First-principles data

Task: estimate the scalar-relativistic PBE0 result for the silicon–manganese neutral-atom pair in isolation (lowest state found, E(AB) − E(A) − E(B)) (remark: not checked against measurements).
Answer: pair potential V(r) at r = 1 Å 60.73 eV, pair potential V(r) at r = 1.1 Å 38.04 eV, pair potential V(r) at r = 1.2 Å 24.42 eV, pair potential V(r) at r = 1.3 Å 15.49 eV, pair potential V(r) at r = 1.4 Å 9.655 eV and pair potential V(r) at r = 1.5 Å 5.787 eV

Task: estimate the scalar-relativistic r2SCAN result for the nitrogen–cesium neutral-atom pair in isolation (lowest state found, E(AB) − E(A) − E(B)) (remark: not checked against measurements).
Answer: pair potential V(r) at r = 0.2 Å 7102.3 eV, pair potential V(r) at r = 0.25 Å 4383.0 eV, pair potential V(r) at r = 0.3 Å 2891.6 eV, pair potential V(r) at r = 0.35 Å 2015.1 eV, pair potential V(r) at r = 0.4 Å 1453.1 eV and pair potential V(r) at r = 0.45 Å 1063.5 eV

Task: estimate the scalar-relativistic Hartree-Fock result for the scandium–bismuth neutral-atom pair in isolation (lowest state found, E(AB) − E(A) − E(B)) (remark: not checked against measurements).
Answer: pair potential V(r) at r = 0.3 Å 9854.6 eV, pair potential V(r) at r = 0.35 Å 6622.2 eV, pair potential V(r) at r = 0.4 Å 4557.0 eV, pair potential V(r) at r = 0.45 Å 3234.1 eV, pair potential V(r) at r = 0.5 Å 2367.5 eV and pair potential V(r) at r = 0.6 Å 1340.5 eV

Q: What does scalar-relativistic r2SCAN give for the silicon–germanium neutral-atom pair in isolation (lowest state found, E(AB) − E(A) − E(B)) (remark: not checked against measurements)?
A: The pair potential V(r) at r = 1.1 Å is 43.51 eV, the pair potential V(r) at r = 1.2 Å is 28.33 eV, the pair potential V(r) at r = 1.3 Å is 18.01 eV, the pair potential V(r) at r = 1.4 Å is 10.88 eV, the pair potential V(r) at r = 1.5 Å is 5.970 eV and the pair potential V(r) at r = 1.6 Å is 2.658 eV.

Task: estimate the scalar-relativistic CCSD(T) result for the technetium–lanthanum neutral-atom pair in isolation (lowest state found, E(AB) − E(A) − E(B)) (remark: not checked against measurements).
Answer: pair potential V(r) at r = 1.5 Å 19.19 eV, pair potential V(r) at r = 1.6 Å 9.437 eV, pair potential V(r) at r = 1.8 Å -0.080 eV and pair potential V(r) at r = 2 Å -2.833 eV

Task: estimate the scalar-relativistic LDA result for the aluminum–lanthanum neutral-atom pair in isolation (lowest state found, E(AB) − E(A) − E(B)) (remark: not checked against measurements).
Answer: pair potential V(r) at r = 2 Å 0.705 eV, pair potential V(r) at r = 2.2 Å -0.989 eV and pair potential V(r) at r = 2.4 Å -1.735 eV

Q: What does scalar-relativistic MP2 give for the beryllium–sodium neutral-atom pair in isolation (lowest state found, E(AB) − E(A) − E(B)) (remark: not checked against measurements)?
A: The pair potential V(r) at r = 2 Å is 1.246 eV, the pair potential V(r) at r = 2.2 Å is 0.571 eV, the pair potential V(r) at r = 2.4 Å is 0.207 eV and the pair potential V(r) at r = 2.6 Å is 0.038 eV.

Task: estimate the scalar-relativistic CCSD(T) result for an isolated pair of neutral Al and Ba atoms (lowest electronic state found, relative to the separate atoms) (remark: not checked against measurements).
Answer: pair potential V(r) at r = 1.4 Å 36.72 eV, pair potential V(r) at r = 1.5 Å 25.89 eV, pair potential V(r) at r = 1.6 Å 18.26 eV, pair potential V(r) at r = 1.8 Å 9.202 eV, pair potential V(r) at r = 2 Å 4.699 eV and pair potential V(r) at r = 2.2 Å 2.392 eV

Q: What does scalar-relativistic Hartree-Fock give for the calcium–barium neutral-atom pair in isolation (lowest state found, E(AB) − E(A) − E(B)) (remark: not checked against measurements)?
A: The pair potential V(r) at r = 0.25 Å is 11287.1 eV, the pair potential V(r) at r = 0.3 Å is 7268.8 eV, the pair potential V(r) at r = 0.35 Å is 4913.7 eV, the pair potential V(r) at r = 0.4 Å is 3469.4 eV, the pair potential V(r) at r = 0.45 Å is 2537.4 eV and the pair potential V(r) at r = 0.5 Å is 1890.4 eV.

Q: What does scalar-relativistic LDA give for the W + W system (two neutral atoms in free space) (lowest state found, E(AB) − E(A) − E(B)) (remark: not checked against measurements; lacks spin-orbit coupling, which matters here)?
A: The pair potential V(r) at r = 1.1 Å is 151.4 eV, the pair potential V(r) at r = 1.2 Å is 87.59 eV, the pair potential V(r) at r = 1.3 Å is 48.73 eV, the pair potential V(r) at r = 1.4 Å is 24.93 eV, the pair potential V(r) at r = 1.5 Å is 10.49 eV and the pair potential V(r) at r = 1.6 Å is 1.933 eV.

Q: What does scalar-relativistic CCSD(T) give for the arsenic–palladium neutral-atom pair in isolation (lowest state found, E(AB) − E(A) − E(B)) (remark: not checked against measurements)?
A: The pair potential V(r) at r = 1.6 Å is 7.213 eV, the pair potential V(r) at r = 1.8 Å is 0.940 eV, the pair potential V(r) at r = 2 Å is -1.225 eV and the pair potential V(r) at r = 2.2 Å is -1.664 eV.

Task: estimate the scalar-relativistic PBE0 result for the Mo + Mo system (two neutral atoms in free space) (lowest state found, E(AB) − E(A) − E(B)) (remark: not checked against measurements).
Answer: pair potential V(r) at r = 0.3 Å 10523.9 eV, pair potential V(r) at r = 0.35 Å 7155.3 eV, pair potential V(r) at r = 0.4 Å 5079.5 eV, pair potential V(r) at r = 0.45 Å 3560.0 eV, pair potential V(r) at r = 0.5 Å 2562.1 eV and pair potential V(r) at r = 0.6 Å 1440.9 eV

Task: estimate the scalar-relativistic PBE0 result for an isolated pair of neutral He and Ni atoms (lowest electronic state found, relative to the separate atoms) (remark: not checked against measurements).
Answer: pair potential V(r) at r = 1.2 Å 2.646 eV, pair potential V(r) at r = 1.3 Å 1.667 eV, pair potential V(r) at r = 1.4 Å 1.116 eV, pair potential V(r) at r = 1.5 Å 0.809 eV, pair potential V(r) at r = 1.6 Å 0.615 eV and pair potential V(r) at r = 1.8 Å 0.365 eV

Task: estimate the scalar-relativistic r2SCAN result for the lanthanum–tantalum neutral-atom pair in isolation (lowest state found, E(AB) − E(A) − E(B)) (remark: not checked against measurements).
Answer: pair potential V(r) at r = 0.9 Å 481.5 eV and pair potential V(r) at r = 1 Å 301.9 eV

Task: estimate the scalar-relativistic LDA result for the aluminum–calcium neutral-atom pair in isolation (lowest state found, E(AB) − E(A) − E(B)) (remark: not checked against measurements).
Answer: pair potential V(r) at r = 1.6 Å 7.948 eV, pair potential V(r) at r = 1.8 Å 4.109 eV, pair potential V(r) at r = 2 Å 1.755 eV, pair potential V(r) at r = 2.2 Å 0.372 eV, pair potential V(r) at r = 2.4 Å -0.349 eV and pair potential V(r) at r = 2.6 Å -0.634 eV

Q: What does scalar-relativistic ωB97M-V give for the tin–tungsten neutral-atom pair in isolation (lowest state found, E(AB) − E(A) − E(B)) (remark: not checked against measurements; lacks spin-orbit coupling, which matters here)?
A: The pair potential V(r) at r = 1.1 Å is 182.9 eV, the pair potential V(r) at r = 1.2 Å is 120.3 eV, the pair potential V(r) at r = 1.3 Å is 79.59 eV, the pair potential V(r) at r = 1.4 Å is 52.58 eV, the pair potential V(r) at r = 1.5 Å is 34.41 eV and the pair potential V(r) at r = 1.6 Å is 22.35 eV.